Simulation summary

Formula, System, Method, Remark, Result
(-111)-oriented monoclinic HfO2 after surface hydroxylation (2.3 × 10¹⁴ terminal and 2.3 × 10¹⁴ bridging OH groups/cm²), "surface O atom (bonded to H and 2 Hf; 0.3 Å below the adsorbate-free surface's top heavy atom) beside intact adsorbed O3, surface coverage 0.76 nm⁻²", r2SCAN on r2SCAN+rVV10 geometries, -, "Bader charge of O (ground state) -1.30 e; Bader charge of O (with the core hole, counting its charge) -0.81 e"
aqueous-phase [Pt(C2H3O2)(H2O)3]+, "square planar, singlet, ligand bound by 1 carboxyl O; ligand, in any protonation state: acetate", ωB97M-V/SMD//B3LYP-D4 with no outer waters, -, Wiberg bond order from Pt to the ligand's carboxyl O 0.46; lowest Wiberg bond order from Pt to water 0.32; highest Wiberg bond order from Pt to water 0.41
nitrogen substituting for oxygen in amorphous indium gallium zinc oxide (In:Ga:Zn = 1:1:4), -, HISS, "a learned potential made the glass; not checked against measurements, and a related check on crystals missed", standard deviation over sites of the transition level (+1/-1) 0.22 eV; standard deviation over sites of the transition level above valence band (+1/-1) 0.21 eV
the gas-phase dissociation HfI3⁻ → HfI2 + I⁻, -, ωB97M-V//ωB97X-D3(BJ), not checked against measurements; a ground state's spin is unsure; spin-contaminated, dissociation energy at 0 K 2.06 eV
aqueous [TaOF2(OH)3]²⁻, "octahedral, singlet", ωB97M-V/SMD//B3LYP-D4 with no outer waters, -, HOMO energy -10.002 eV; LUMO energy (may be a diffuse state) 0.983 eV; continuum solvation energy -902.9 kJ/mol; dipole moment (about the center of mass) 5.98 D
OH⁻-mediated Ti–O bond scission in the TiO2 model cluster TiF3-OTi(OH)3 in water, "3 extra explicit H2O, [etchant] = 1 M, hydrolysis pathway", r2SCAN-D4/SMD//B3LYP-D4, "this method missed its lab check; includes the metal's uptake of water; the metal may hold too few waters; forms with a further bridge, which can be much lower, were left out", "Gibbs energy of the reactant complex relative to the separated reactants (25 °C) -86.5 kJ/mol; Gibbs energy of the transition state relative to the separated reactants (Ti-O breaks, 25 °C) -43.1 kJ/mol; Gibbs energy of the product complex relative to the separated reactants (25 °C) -70.4 kJ/mol"
"initially bare Ag(100), after adsorbing 18.1 Cl per nm²", "reaction HCl(g) → Cl(surface) + 1/2 H2(g), 1.33 nm² cell", RPBE//r2SCAN+rVV10, "r2SCAN+rVV10 missed its lab check; a rebuilt layer, which a real surface needn't reach", mean reaction energy (from zero up to this coverage) -0.08 eV
adsorbate-free W (110) facet, "C atom (bonded to 2 C and S, and to W of the surface) of intact adsorbed PhSH, surface coverage 0.88 nm⁻²", r2SCAN on r2SCAN+rVV10 geometries, "at best metastable, as a reacted form is lower", "Bader charge of C (ground state) -0.35 e; Bader charge of C (with the core hole, counting its charge) -1.23 e; adsorbate's gain of Bader electrons with the core hole (which overstates the charge transfer) 0.96"